{"compound": "VLiSe2", "space_group": "P-3m1", "system": "at a pressure of 4 GPa", "method": "PET-OMat-S (machine-learned potential)", "C44 [GPa]": 41.59, "VRH Poisson's ratio": 0.347, "longitudinal acoustic velocity (polycrystalline average) [km s⁻¹]": 4.210, "aggregate shear-wave velocity V_S [km s⁻¹]": 2.038, "elastic-constant Debye temperature T_D [K]": 263.4}
{"compound": "AlIn7N4P4", "space_group": "P3m1", "method": "PET-OMat-S (machine-learned potential)", "C44 [GPa]": 27.78, "VRH Poisson's ratio": 0.314, "theoretical Vickers hardness (H_v, empirical model) [GPa]": 5.159, "longitudinal acoustic velocity (polycrystalline average) [km s⁻¹]": 4.932, "aggregate shear-wave velocity V_S [km s⁻¹]": 2.571, "elastic-constant Debye temperature T_D [K]": 314.0}
{"compound": "Mn2NiCo", "space_group": "P-6m2", "system": "lattice parameters set to CoNiPt2 values", "method": "MACE-MPA-0 (machine-learned potential)", "C44 [GPa]": 30.30, "VRH Poisson's ratio": 0.217, "longitudinal acoustic velocity (polycrystalline average) [km s⁻¹]": 3.705, "aggregate shear-wave velocity V_S [km s⁻¹]": 2.228, "elastic-constant Debye temperature T_D [K]": 306.7}
{"compound": "AuFe2CrN", "space_group": "P4/mmm", "method": "PET-OMat-S (machine-learned potential)", "C44 [GPa]": 70.48, "VRH Poisson's ratio": 0.145, "longitudinal acoustic velocity (polycrystalline average) [km s⁻¹]": 4.043, "aggregate shear-wave velocity V_S [km s⁻¹]": 2.605, "elastic-constant Debye temperature T_D [K]": 375.3}
{"compound": "L12 SnNi3", "method": "WC", "C44 [GPa]": 111.5, "VRH Poisson's ratio": 0.299, "longitudinal acoustic velocity (polycrystalline average) [km s⁻¹]": 5.627, "aggregate shear-wave velocity V_S [km s⁻¹]": 3.012, "elastic-constant Debye temperature T_D [K]": 429.8}
{"compound": "In3NP2", "space_group": "P3m1", "method": "PET-OMat-S (machine-learned potential)", "C44 [GPa]": 28.48, "VRH Poisson's ratio": 0.299, "theoretical Vickers hardness (H_v, empirical model) [GPa]": 4.794, "longitudinal acoustic velocity (polycrystalline average) [km s⁻¹]": 4.664, "aggregate shear-wave velocity V_S [km s⁻¹]": 2.496, "elastic-constant Debye temperature T_D [K]": 292.5}
{"compound": "InCdCsCl6", "space_group": "P312", "method": "PET-MAD-S 1.6+D3(BJ) (machine-learned potential)", "C44 [GPa]": 8.23, "VRH Poisson's ratio": 0.340, "longitudinal acoustic velocity (polycrystalline average) [km s⁻¹]": 2.949, "aggregate shear-wave velocity V_S [km s⁻¹]": 1.454, "elastic-constant Debye temperature T_D [K]": 151.6}
{"compound": "TiNaS2", "space_group": "P-3m1", "method": "PET-OMat-S (machine-learned potential)", "C44 [GPa]": 31.86, "VRH Poisson's ratio": 0.232, "longitudinal acoustic velocity (polycrystalline average) [km s⁻¹]": 5.773, "aggregate shear-wave velocity V_S [km s⁻¹]": 3.410, "elastic-constant Debye temperature T_D [K]": 425.1}
{"compound": "PdRu2Co", "space_group": "P4/mmm", "method": "MACE-MPA-0 (machine-learned potential)", "C44 [GPa]": 158.5, "VRH Poisson's ratio": 0.294, "longitudinal acoustic velocity (polycrystalline average) [km s⁻¹]": 6.111, "aggregate shear-wave velocity V_S [km s⁻¹]": 3.302, "elastic-constant Debye temperature T_D [K]": 461.2}
{"compound": "Ag3Ti2", "space_group": "I4/mmm", "method": "DFT (PBEsol)", "C44 [GPa]": 69.47, "maximum local spin moment [Bohr magnetons]": 0.521}
{"compound": "Ga2CuTe4", "space_group": "I-42m", "system": "starting space group Fmm2", "method": "PET-OMAD-S (machine-learned potential)", "C44 [GPa]": 23.40, "VRH Poisson's ratio": 0.312, "longitudinal acoustic velocity (polycrystalline average) [km s⁻¹]": 3.040, "aggregate shear-wave velocity V_S [km s⁻¹]": 1.588, "elastic-constant Debye temperature T_D [K]": 174.0}
{"compound": "Ni2PtGe4", "space_group": "R-3m", "method": "PET-OMat-S (machine-learned potential)", "C44 [GPa]": 58.87, "VRH Poisson's ratio": 0.325, "longitudinal acoustic velocity (polycrystalline average) [km s⁻¹]": 4.565, "aggregate shear-wave velocity V_S [km s⁻¹]": 2.325, "elastic-constant Debye temperature T_D [K]": 309.8}
{"compound": "Pb3CdS4", "space_group": "P4/mmm", "method": "PET-MAD-S 1.6 (machine-learned potential)", "C44 [GPa]": 16.77, "VRH Poisson's ratio": 0.295, "longitudinal acoustic velocity (polycrystalline average) [km s⁻¹]": 3.632, "aggregate shear-wave velocity V_S [km s⁻¹]": 1.957, "elastic-constant Debye temperature T_D [K]": 221.6}
{"compound": "In7PAs4Sb2", "space_group": "R3m", "method": "PET-MAD-S 1.6 (machine-learned potential)", "C44 [GPa]": 20.82, "VRH Poisson's ratio": 0.304, "theoretical Vickers hardness (H_v, empirical model) [GPa]": 3.575, "longitudinal acoustic velocity (polycrystalline average) [km s⁻¹]": 3.909, "aggregate shear-wave velocity V_S [km s⁻¹]": 2.076, "elastic-constant Debye temperature T_D [K]": 222.9}
{"compound": "Hg3BeS4", "space_group": "R3m", "method": "PET-OMAD-S (machine-learned potential)", "C44 [GPa]": 18.63, "VRH Poisson's ratio": 0.370, "longitudinal acoustic velocity (polycrystalline average) [km s⁻¹]": 3.502, "aggregate shear-wave velocity V_S [km s⁻¹]": 1.589, "elastic-constant Debye temperature T_D [K]": 189.7}
{"compound": "YYbLi2F8", "space_group": "I-4", "method": "SevenNet-0 (machine-learned potential)", "C44 [GPa]": 27.54, "VRH Poisson's ratio": 0.355, "longitudinal acoustic velocity (polycrystalline average) [km s⁻¹]": 4.800, "aggregate shear-wave velocity V_S [km s⁻¹]": 2.276, "elastic-constant Debye temperature T_D [K]": 330.3}
{"compound": "Zn3Hg3SSe5", "space_group": "P3m1", "method": "PET-MAD-S 1.6 (machine-learned potential)", "C44 [GPa]": 16.64, "VRH Poisson's ratio": 0.338, "longitudinal acoustic velocity (polycrystalline average) [km s⁻¹]": 3.465, "aggregate shear-wave velocity V_S [km s⁻¹]": 1.714, "elastic-constant Debye temperature T_D [K]": 194.5}
{"compound": "TiZnCu2Se4", "space_group": "I-42m", "method": "SevenNet-0 (machine-learned potential)", "C44 [GPa]": 20.39, "VRH Poisson's ratio": 0.380, "longitudinal acoustic velocity (polycrystalline average) [km s⁻¹]": 3.857, "aggregate shear-wave velocity V_S [km s⁻¹]": 1.697, "elastic-constant Debye temperature T_D [K]": 201.4}
{"compound": "Ca3Sr3As4Sb2", "space_group": "P-62m", "method": "PET-OMAD-S+D3(BJ) (machine-learned potential)", "C44 [GPa]": 32.16, "VRH Poisson's ratio": 0.282, "longitudinal acoustic velocity (polycrystalline average) [km s⁻¹]": 4.101, "aggregate shear-wave velocity V_S [km s⁻¹]": 2.260, "elastic-constant Debye temperature T_D [K]": 245.9}
{"compound": "Al2Cu2FeMnTi2", "space_group": "P-4m2", "method": "MACE-MPA-0 (machine-learned potential)", "C44 [GPa]": 87.22, "VRH Poisson's ratio": 0.290, "longitudinal acoustic velocity (polycrystalline average) [km s⁻¹]": 5.803, "aggregate shear-wave velocity V_S [km s⁻¹]": 3.156, "elastic-constant Debye temperature T_D [K]": 443.5}
{"compound": "VRu2O6", "space_group": "P42/mnm", "system": "lattice parameters set to Ta2VO6 values", "method": "PET-OMat-S (machine-learned potential)", "C44 [GPa]": 55.17, "VRH Poisson's ratio": 0.236, "longitudinal acoustic velocity (polycrystalline average) [km s⁻¹]": 5.822, "aggregate shear-wave velocity V_S [km s⁻¹]": 3.423, "elastic-constant Debye temperature T_D [K]": 492.9}
{"compound": "LuYP", "space_group": "P4/nmm", "method": "PET-OMAD-S (machine-learned potential)", "C44 [GPa]": 54.70, "VRH Poisson's ratio": 0.216, "longitudinal acoustic velocity (polycrystalline average) [km s⁻¹]": 4.504, "aggregate shear-wave velocity V_S [km s⁻¹]": 2.712, "elastic-constant Debye temperature T_D [K]": 321.0}
{"compound": "OsFe2B3", "space_group": "R32", "method": "PET-OMat-S (machine-learned potential)", "C44 [GPa]": 187.3, "VRH Poisson's ratio": 0.273, "longitudinal acoustic velocity (polycrystalline average) [km s⁻¹]": 7.031, "aggregate shear-wave velocity V_S [km s⁻¹]": 3.928, "elastic-constant Debye temperature T_D [K]": 625.8}
{"compound": "HgZn6S7", "space_group": "R3m", "method": "Stillinger-Weber (force field)", "C44 [GPa]": 20.88, "VRH Poisson's ratio": 0.369, "longitudinal acoustic velocity (polycrystalline average) [km s⁻¹]": 4.734, "aggregate shear-wave velocity V_S [km s⁻¹]": 2.158, "elastic-constant Debye temperature T_D [K]": 264.6}
{"compound": "Heusler AlRu2Ti", "space_group": "Fm-3m", "method": "r2SCAN meta-GGA", "C44 [GPa]": 99.04, "VRH Poisson's ratio": 0.306, "longitudinal acoustic velocity (polycrystalline average) [km s⁻¹]": 6.592, "aggregate shear-wave velocity V_S [km s⁻¹]": 3.488, "elastic-constant Debye temperature T_D [K]": 483.2}
{"compound": "Zn2CdCaO4", "space_group": "P3m1", "method": "MACE-MPA-0 (machine-learned potential)", "C44 [GPa]": 13.15, "VRH Poisson's ratio": 0.403, "longitudinal acoustic velocity (polycrystalline average) [km s⁻¹]": 5.076, "aggregate shear-wave velocity V_S [km s⁻¹]": 2.044, "elastic-constant Debye temperature T_D [K]": 279.9}
{"compound": "Pt3Co4", "space_group": "I4/mmm", "method": "EAM (force field)", "remark": "doubtful: the cell is unstable against strain in DFT", "C44 [GPa]": 98.44, "VRH Poisson's ratio": 0.365, "longitudinal acoustic velocity (polycrystalline average) [km s⁻¹]": 4.333, "aggregate shear-wave velocity V_S [km s⁻¹]": 1.998, "elastic-constant Debye temperature T_D [K]": 288.0}
{"compound": "SrAl2P2", "space_group": "P63/mmc", "method": "DFT (PBEsol)", "C44 [GPa]": 41.22, "optical transition energy (median) [eV]": 3.662, "VRH Poisson's ratio": 0.232, "longitudinal acoustic velocity (polycrystalline average) [km s⁻¹]": 6.481, "aggregate shear-wave velocity V_S [km s⁻¹]": 3.829, "elastic-constant Debye temperature T_D [K]": 448.1}
{"compound": "Pd5Pt2Fe7", "space_group": "P4/mmm", "method": "PET-OMat-S (machine-learned potential)", "C44 [GPa]": 100.5, "VRH Poisson's ratio": 0.279, "longitudinal acoustic velocity (polycrystalline average) [km s⁻¹]": 4.786, "aggregate shear-wave velocity V_S [km s⁻¹]": 2.650, "elastic-constant Debye temperature T_D [K]": 366.0}
{"compound": "ScLa2Te", "space_group": "R-3m", "method": "SevenNet-l3i5 (machine-learned potential)", "C44 [GPa]": 23.14, "VRH Poisson's ratio": 0.333, "longitudinal acoustic velocity (polycrystalline average) [km s⁻¹]": 3.155, "aggregate shear-wave velocity V_S [km s⁻¹]": 1.580, "elastic-constant Debye temperature T_D [K]": 161.2}
{"compound": "L10-ordered AuFe", "method": "PET-OMat-S (machine-learned potential)", "C44 [GPa]": 66.97, "VRH Poisson's ratio": 0.367, "longitudinal acoustic velocity (polycrystalline average) [km s⁻¹]": 3.693, "aggregate shear-wave velocity V_S [km s⁻¹]": 1.694, "elastic-constant Debye temperature T_D [K]": 229.5}
{"compound": "LiReO4", "space_group": "I41cd", "method": "MACE-MPA-0+D3(BJ) (machine-learned potential)", "C44 [GPa]": 13.37, "VRH Poisson's ratio": 0.382, "longitudinal acoustic velocity (polycrystalline average) [km s⁻¹]": 2.919, "aggregate shear-wave velocity V_S [km s⁻¹]": 1.276, "elastic-constant Debye temperature T_D [K]": 174.1}